{"compound": "Al₂Sc", "space_group": "Fd3̄m, #227", "system": "freestanding 2.84 nm thick membrane with (111) surface orientation, made, 25 atomic layers, both faces Al-terminated and cut 1.64 Å above the next Sc layer, 300 K, current along [1-21]", "method": "RPBE on rescaled r2SCAN geometries", "remark": "not checked against measurements", "width-normalized ballistic conductance [G₀/nm]": 15.2, "ballistic Landauer conductance per cross-sectional area G/A [×10¹⁵ S/m²]": 0.410, "ballistic conductance per area normalized to the bulk value": 0.766, "bulk-normalized conductivity (CRTA, same τ as bulk)": 0.633}
{"compound": "tungsten monocarbide (WC)", "space_group": "P6̄m2, #187", "system": "freestanding 1.28 nm thick membrane with (0001) surface orientation, made, 9 atomic layers, both faces W-terminated, with 6.8 H atoms/nm² adsorbed in an ordered layer on the top face, 300 K, current along [11-20]", "method": "DFT (r2SCAN)", "remark": "not checked against measurements", "ballistic conductance per unit width at E − EF = -0.2 eV [G₀/nm]": 6.26, "ballistic conductance per unit width at E − EF = -0.1 eV [G₀/nm]": 6.15, "ballistic conductance per unit width at E − EF = +0.1 eV [G₀/nm]": 6.44, "ballistic conductance per unit width at E − EF = +0.2 eV [G₀/nm]": 6.68}
{"compound": "titanium trialuminide (Al₃Ti)", "space_group": "I4/mmm, #139", "system": "freestanding 2.97 nm thick membrane with (112) surface orientation, made, D022 structure, 13 atomic layers, 300 K, current along [11-1]", "method": "PBEsol on rescaled r2SCAN geometries", "remark": "not checked against measurements; functionals differ widely on its moments", "ballistic conductance per unit width at E − EF = -0.2 eV [G₀/nm]": 16.6, "ballistic conductance per unit width at E − EF = -0.1 eV [G₀/nm]": 14.9, "ballistic conductance per unit width at E − EF = +0.1 eV [G₀/nm]": 13.1, "ballistic conductance per unit width at E − EF = +0.2 eV [G₀/nm]": 12.2}
{"compound": "ditantalum silicide (Ta₂Si)", "space_group": "I4/mcm, #140", "system": "freestanding 1.16 nm thick membrane with (110) surface orientation, made, 11 atomic layers, both faces Ta-terminated and cut 0.75 Å above the next Si layer, 300 K, current along [1-1-1]", "method": "DFT (r2SCAN)", "remark": "not checked against measurements", "width-normalized ballistic conductance [G₀/nm]": 8.23, "ballistic Landauer conductance per cross-sectional area G/A [×10¹⁵ S/m²]": 0.548, "ballistic conductance per area normalized to the bulk value": 1.20, "bulk-normalized conductivity (CRTA, same τ as bulk)": 1.00}
{"compound": "gold dialuminide (AuAl₂)", "space_group": "Fm3̄m, #225", "system": "freestanding 2.34 nm thick membrane with (110) surface orientation, made, 11 atomic layers, 300 K, current along [001]", "method": "DFT (r2SCAN)", "remark": "not checked against measurements", "width-normalized ballistic conductance [G₀/nm]": 16.1, "ballistic Landauer conductance per cross-sectional area G/A [×10¹⁵ S/m²]": 0.536, "ballistic conductance per area normalized to the bulk value": 0.730, "bulk-normalized conductivity (CRTA, same τ as bulk)": 0.498}
{"compound": "TaC", "space_group": "Fm-3m", "system": "free-standing 1.74 nm thick (110) film, 11 atomic layers, 300 K, current along [001]", "method": "RPBE on rescaled r2SCAN geometries", "remark": "not checked against measurements", "ballistic conductance per unit width at E − EF = -0.2 eV [G₀/nm]": 17.0, "ballistic conductance per unit width at E − EF = -0.1 eV [G₀/nm]": 17.7, "ballistic conductance per unit width at E − EF = +0.1 eV [G₀/nm]": 18.0, "ballistic conductance per unit width at E − EF = +0.2 eV [G₀/nm]": 19.2}
{"compound": "TaN", "space_group": "Fm-3m", "system": "free-standing 1.32 nm thick (100) film, 6 atomic layers, 300 K, current along [011]", "method": "DFT (r2SCAN)", "remark": "not checked against measurements", "ballistic conductance per unit width at E − EF = -0.2 eV [G₀/nm]": 20.9, "ballistic conductance per unit width at E − EF = -0.1 eV [G₀/nm]": 21.2, "ballistic conductance per unit width at E − EF = +0.1 eV [G₀/nm]": 20.4, "ballistic conductance per unit width at E − EF = +0.2 eV [G₀/nm]": 20.2}
{"compound": "diplatinum silicide (Pt₂Si)", "space_group": "I4/mmm, #139", "system": "freestanding 0.81 nm thick membrane with (112) surface orientation, made, 4 atomic layers, 300 K, current along [1-10]", "method": "DFT (r2SCAN)", "remark": "not checked against measurements", "ballistic conductance per unit width at E − EF = -0.2 eV [G₀/nm]": 5.97, "ballistic conductance per unit width at E − EF = -0.1 eV [G₀/nm]": 5.97, "ballistic conductance per unit width at E − EF = +0.1 eV [G₀/nm]": 5.74, "ballistic conductance per unit width at E − EF = +0.2 eV [G₀/nm]": 5.81}
{"compound": "rhenium (Re)", "space_group": "P6₃/mmc, #194", "system": "freestanding 0.63 nm thick membrane with (101̄1) surface orientation, made, 6 atomic layers, both faces Re-terminated and cut 0.35 Å above the next layer, 300 K, current along [1-210]", "method": "PBEsol on rescaled r2SCAN geometries", "remark": "not checked against measurements", "ballistic conductance per unit width at E − EF = -0.2 eV [G₀/nm]": 10.5, "ballistic conductance per unit width at E − EF = -0.1 eV [G₀/nm]": 11.1, "ballistic conductance per unit width at E − EF = +0.1 eV [G₀/nm]": 11.5, "ballistic conductance per unit width at E − EF = +0.2 eV [G₀/nm]": 12.2}
{"compound": "PdSi", "space_group": "Pnma", "system": "free-standing 0.84 nm thick (100) film, 12 atomic layers, both faces Si-terminated and cut 0.97 Å above the next Pd layer, 300 K, current along [001]", "method": "RPBE on rescaled r2SCAN geometries", "remark": "not checked against measurements", "ballistic conductance per unit width at E − EF = -0.2 eV [G₀/nm]": 3.51, "ballistic conductance per unit width at E − EF = -0.1 eV [G₀/nm]": 2.76, "ballistic conductance per unit width at E − EF = +0.1 eV [G₀/nm]": 2.96, "ballistic conductance per unit width at E − EF = +0.2 eV [G₀/nm]": 4.11}
{"compound": "Al₃Ir", "space_group": "P6₃/mmc, #194", "system": "freestanding 1.16 nm thick membrane with (0001) surface orientation, made, 9 atomic layers, both faces Al-terminated and cut 1.32 Å above the next Al/Ir layer, 300 K, current along [1-100]", "method": "PBEsol on rescaled r2SCAN geometries", "remark": "not checked against measurements", "ballistic conductance per unit width at E − EF = -0.2 eV [G₀/nm]": 6.89, "ballistic conductance per unit width at E − EF = -0.1 eV [G₀/nm]": 6.62, "ballistic conductance per unit width at E − EF = +0.1 eV [G₀/nm]": 5.53, "ballistic conductance per unit width at E − EF = +0.2 eV [G₀/nm]": 5.63}
{"compound": "cobalt monosilicide (CoSi)", "space_group": "P2₁3, #198", "system": "freestanding 0.76 nm thick membrane with (111) surface orientation, made, 12 atomic layers, unlike faces with the top one Co-terminated and cut 0.71 Å above the next Si layer, with 3 Cl atoms/nm² adsorbed in an ordered layer on the top face, 300 K, current along [1-21]", "method": "RPBE on rescaled r2SCAN geometries", "remark": "not checked against measurements; functionals differ widely on its moments", "width-normalized ballistic conductance [G₀/nm]": 2.49, "ballistic Landauer conductance per cross-sectional area G/A [×10¹⁵ S/m²]": 0.250, "ballistic conductance per area normalized to the bulk value": 3.28, "bulk-normalized conductivity (CRTA, same τ as bulk)": 2.42, "percentage of ballistic conductance carried by majority-spin electrons [%]": 47, "ballistic conductance normalized to the clean-film value in the same crystallographic direction": 0.939}
{"compound": "hafnium(III) nitride (HfN)", "space_group": "Fm3̄m, #225", "system": "freestanding 0.23 nm thick membrane with (100) surface orientation, made, 1 atomic layer, 300 K, current along [001]", "method": "RPBE on rescaled r2SCAN geometries", "remark": "not checked against measurements; functionals differ widely on its moments", "ballistic conductance per unit width at E − EF = -0.2 eV [G₀/nm]": 2.55, "ballistic conductance per unit width at E − EF = -0.1 eV [G₀/nm]": 2.90, "ballistic conductance per unit width at E − EF = +0.1 eV [G₀/nm]": 3.23, "ballistic conductance per unit width at E − EF = +0.2 eV [G₀/nm]": 3.44}
{"compound": "OsAl", "space_group": "Pm3̄m, #221", "system": "freestanding 0.45 nm thick membrane with (100) surface orientation, made, 3 atomic layers, both faces Al-terminated, 300 K, current along [011]", "method": "DFT (r2SCAN)", "remark": "not checked against measurements; the relaxation wasn't fully converged; magnetic here, unlike the bulk, perhaps spuriously", "width-normalized ballistic conductance [G₀/nm]": 3.16, "ballistic Landauer conductance per cross-sectional area G/A [×10¹⁵ S/m²]": 0.545, "ballistic conductance per area normalized to the bulk value": 0.401, "bulk-normalized conductivity (CRTA, same τ as bulk)": 0.326, "percentage of ballistic conductance carried by majority-spin electrons [%]": 72}
{"compound": "Ni", "space_group": "Fm-3m", "system": "free-standing 1.2 nm thick (111) film, 6 atomic layers, 300 K, current along [1-21]", "method": "DFT (PBEsol)", "remark": "not checked against measurements", "ballistic conductance per unit width at E − EF = -0.2 eV [G₀/nm]": 24.6, "ballistic conductance per unit width at E − EF = -0.1 eV [G₀/nm]": 24.2, "ballistic conductance per unit width at E − EF = +0.1 eV [G₀/nm]": 25.1, "ballistic conductance per unit width at E − EF = +0.2 eV [G₀/nm]": 22.5}
{"compound": "niobium monoarsenide (NbAs)", "space_group": "I4₁md, #109", "system": "freestanding 1.13 nm thick membrane with (112) surface orientation, made, 10 atomic layers, unlike faces with the top one Nb-terminated, with 3.2 N atoms/nm² adsorbed in an ordered layer on the top face, 300 K, current along [1-10]", "method": "PBEsol + non-self-consistent spin-orbit coupling on rescaled r2SCAN geometries", "remark": "not checked against measurements; functionals differ widely on its moments", "width-normalized ballistic conductance [G₀/nm]": 1.81, "ballistic Landauer conductance per cross-sectional area G/A [×10¹⁵ S/m²]": 0.125, "ballistic conductance per area normalized to the bulk value": 2.39, "bulk-normalized conductivity (CRTA, same τ as bulk)": 0.691}
{"compound": "titanium disilicide (TiSi₂)", "space_group": "Fddd, #70", "system": "freestanding 1.24 nm thick membrane with (010) surface orientation, made, with a the shortest axis and c the longest, 18 atomic layers, both faces Si-terminated and cut 0.72 Å above the next Ti layer, with 4.9 H atoms/nm² adsorbed in an ordered layer on the top face, 300 K, current along [10-1]", "method": "DFT (r2SCAN)", "remark": "not checked against measurements", "width-normalized ballistic conductance [G₀/nm]": 6.21, "ballistic Landauer conductance per cross-sectional area G/A [×10¹⁵ S/m²]": 0.389, "ballistic conductance per area normalized to the bulk value": 0.668, "bulk-normalized conductivity (CRTA, same τ as bulk)": 0.415, "ballistic conductance normalized to the clean-film value in the same crystallographic direction": 0.844}
{"compound": "Pt₂Al₃", "space_group": "P3̄m1, #164", "system": "freestanding 2.99 nm thick membrane with (101̄0) surface orientation, made, 25 atomic layers, both faces Al-terminated, 300 K, current along [1-210]", "method": "PBEsol + non-self-consistent spin-orbit coupling on rescaled r2SCAN geometries", "remark": "not checked against measurements", "width-normalized ballistic conductance [G₀/nm]": 16.0, "ballistic Landauer conductance per cross-sectional area G/A [×10¹⁵ S/m²]": 0.416, "ballistic conductance per area normalized to the bulk value": 0.870, "bulk-normalized conductivity (CRTA, same τ as bulk)": 0.771}
{"compound": "hafnium disilicide (HfSi₂)", "space_group": "Cmcm, #63", "system": "freestanding 0.55 nm thick membrane with (001) surface orientation, made, 3 atomic layers, 300 K, current along [1-10]", "method": "PBEsol + non-self-consistent spin-orbit coupling on rescaled r2SCAN geometries", "remark": "not checked against measurements", "width-normalized ballistic conductance [G₀/nm]": 3.96, "ballistic Landauer conductance per cross-sectional area G/A [×10¹⁵ S/m²]": 0.566, "ballistic conductance per area normalized to the bulk value": 2.23, "bulk-normalized conductivity (CRTA, same τ as bulk)": 2.78}
{"compound": "Os₂Al₃", "space_group": "I4/mmm, #139", "system": "freestanding 1.76 nm thick membrane with (110) surface orientation, made, 8 atomic layers, 300 K, current along [1-10]", "method": "PBEsol + non-self-consistent spin-orbit coupling on rescaled r2SCAN geometries", "remark": "not checked against measurements", "width-normalized ballistic conductance [G₀/nm]": 10.9, "ballistic Landauer conductance per cross-sectional area G/A [×10¹⁵ S/m²]": 0.482, "ballistic conductance per area normalized to the bulk value": 0.870, "bulk-normalized conductivity (CRTA, same τ as bulk)": 0.438}
{"compound": "nickel monosilicide (NiSi)", "space_group": "Pnma, #62", "system": "freestanding 0.67 nm thick membrane with (010) surface orientation, made, 4 atomic layers, with 3.5 Cl atoms/nm² adsorbed in an ordered layer on the top face, 300 K, current along [100]", "method": "PBEsol on rescaled r2SCAN geometries", "remark": "not checked against measurements", "width-normalized ballistic conductance [G₀/nm]": 4.31, "ballistic Landauer conductance per cross-sectional area G/A [×10¹⁵ S/m²]": 0.501, "ballistic conductance per area normalized to the bulk value": 0.767, "bulk-normalized conductivity (CRTA, same τ as bulk)": 0.477, "ballistic conductance normalized to the clean-film value in the same crystallographic direction": 0.728}
{"compound": "copper dialuminide (CuAl₂)", "space_group": "I4/mcm, #140", "system": "freestanding 0.75 nm thick membrane with (101) surface orientation, made, 12 atomic layers, both faces Al-terminated and cut 0.34 Å above the next Cu layer, with 4.3 N atoms/nm² adsorbed in an ordered layer on the top face, 300 K, current along [010]", "method": "RPBE on rescaled r2SCAN geometries", "remark": "not checked against measurements; partly reconstructed from the ideal cut", "ballistic conductance per unit width at E − EF = -0.2 eV [G₀/nm]": 4.77, "ballistic conductance per unit width at E − EF = -0.1 eV [G₀/nm]": 4.39, "ballistic conductance per unit width at E − EF = +0.1 eV [G₀/nm]": 4.48, "ballistic conductance per unit width at E − EF = +0.2 eV [G₀/nm]": 4.61}
{"compound": "zirconium(III) nitride (ZrN)", "space_group": "Fm3̄m, #225", "system": "freestanding 3.04 nm thick membrane with (111) surface orientation, made, 23 atomic layers, both faces Zr-terminated, 300 K, current along [10-1]", "method": "PBEsol on rescaled r2SCAN geometries", "remark": "not checked against measurements; functionals differ widely on its moments; another spin state competes", "width-normalized ballistic conductance [G₀/nm]": 27.1, "ballistic Landauer conductance per cross-sectional area G/A [×10¹⁵ S/m²]": 0.695, "ballistic conductance per area normalized to the bulk value": 0.607, "bulk-normalized conductivity (CRTA, same τ as bulk)": 0.338, "proportion of the ballistic conductance G_bal in the spin channel with the higher transmission [%]": 50}
{"compound": "Cu3Al", "space_group": "Pmmn", "system": "free-standing 1.47 nm thick (100) film, with the a axis shorter than b, 7 atomic layers, 300 K, current along [001]", "method": "PBEsol on rescaled r2SCAN geometries", "remark": "not checked against measurements", "width-normalized ballistic conductance [G₀/nm]": 16.9, "ballistic Landauer conductance per cross-sectional area G/A [×10¹⁵ S/m²]": 0.894, "ballistic conductance per area normalized to the bulk value": 0.934, "bulk-normalized conductivity (CRTA, same τ as bulk)": 0.855}